| crystal | system | method | remark | result |
|---|---|---|---|---|
| clean (111) surface of copper | surface Cu atom (bonded to 9 Cu, and to C and Co of the adsorbate; 0.1 Å above the adsorbate-free surface's top heavy atom; one of 2 alike) beside intact adsorbed Co(CO)3(NO), adsorbed at a surface density of 1.14 × 10¹⁴ per cm² | RPBE ΔSCF on r²SCAN+rVV10 geometries | its lab check passed, but had no case like this | Cu 2p3/2 core-level binding energy relative to EF (calibrated against one experimental peak) 932.68 eV; Cu 2p3/2 BE shift from the substrate signal -0.13 eV |
| clean Cu2O(111) | surface Cu atom (bonded to O, and to F of the adsorbate; 0.7 Å below the adsorbate-free surface's top heavy atom) beside reacted HF (split into F (on Cu) and H (on O)), adsorbed at a surface density of 0.81 × 10¹⁴ per cm² | HSE06 ΔSCF on r²SCAN+rVV10 geometries | its lab check passed, but had no case like this; another termination may be more stable; the surface is metastable, as it has a lower form; includes a rearrangement of the slab; its calibration, in a metal, may not carry over; other products may be lower; less sure for a transition metal in a compound | binding energy Eb of the copper 2p3/2 level with respect to the vacuum level of the surface without adsorbates (calibrated to one measured line) 937.39 eV |